DFT results

trigonal Al4 As1 N2 P1 (P3m1), carbon dopant on an arsenic site, substitution level 1/4 by r2SCAN => a-axis length 3.448 angstrom, unit cell dimension c 11.38 angstrom, ⟨d⟩ from the doped site to its 4 NNs 1.931 angstrom, atomic volume change ΔΩ/Ω$_0$ -5.373 %